First-principles data

[HSE] ThSnNSeI [Pmmn]: volume per atom = 29 Å³/atom
[a model fitted to full electron-phonon transport (PBEsol, on bands fitted to HSE06's)] RbPrCdS3 [P63mc], carriers: electrons: highest direction-averaged electron power factor (PF), modelled by a fit to full matrix elements = 2.1 μW/(cm K²)
[r²SCAN] Nd₃ON₂ [P3̄m1]: shear modulus = 93 GPa, Young modulus = 229 GPa
[a fit to the RPA's screening (on r2SCAN's bands)] LiAl₃SiAs₂ [P3m1]: inverse range of the dielectric screening = 1.17 Å⁻¹
[r2SCAN+rVV10] AgInTeSe [Pna2₁]: magnetic moment per atom = 0.0 Bohr magnetons per atom
[GGA-PBEsol] Ti₆Si₂N [P6̄2m]: ρ_calc = 4.85 g/cm3, DOS at EF = 0.40 per eV per atom
[r²SCAN] Mn₂Co₄AlSi [R3̄m]: largest site-resolved magnetic moment = 2.94 μ_B, magnetization = 1.18 T, spin polarization ratio at the Fermi energy (absolute value) = 90 %, E(lowest non-FM order) − E(FM) = 36 meV per magnetic atom
[r²SCAN] SrCaSnSiO₄I₂ [P1̄]: ρ_calc = 4.21 g/cm3, E_compound − E_competing phases = 30 meV atom⁻¹, E_coh = 5.04 eV per atom
[r²SCAN] (101̄1) Mg₃Ga₃N₅ surface [R3m]: surface energy σ = 1.6 J/m²
[r2SCAN+rVV10] GaSi4As [P63mc], (21-30) surface: surface energy σ = 1.5 J/m²
[HSE] Mg3MoN4 [P-43m]: calculated band gap = 3.6 eV
[r²SCAN] MgCoAlB₆ [Pmma]: ΔEf = -0.2 eV per atom
[Boltzmann equation in PET-MAD, on a structure that the potential relaxed and DFT didn't] Cu₂MgSnTe₄ [I4̄], temperature: 300: coherence fraction κC/κL at 300 K (MLIP, BTE) = 0.77 %, 4-phonon scattering normalised by total scattering for heat-transporting modes at 300 K (phonon Boltzmann equation, MLFF) = 17.2 %, cutoff MFP giving half of the total lattice thermal conductivity at 300 K by the BTE with a machine-learned force field = 162.3 nm, a-axis lattice thermal conductivity at 300 K (BTE, machine-learned potential) = 7.76 W/(m·K), phononic thermal conductivity κph parallel to the crystallographic b axis at 300 K from the BTE with a machine learning potential (MLP) = 7.76 W/(m·K), phonon thermal conductivity along the c axis at 300 K from the BTE with an ML potential = 7.35 W/(m·K)
[r2SCAN+rVV10 with independent particles and HSE06's gap, where absorption reaches 1 per μm] BaIn₂O₄ [P2₁/c] (remark: 0.46 eV above the gap): photon energy at which the absorption coefficient reaches 1 μm⁻¹ = 3.20 eV
[r²SCAN] PbMg₂O₄ [Imma]: shear modulus = 64 GPa, Young modulus = 164 GPa
[r2SCAN+rVV10] CdHfN₂ [I4̄2d]: bulk elastic modulus = 142 GPa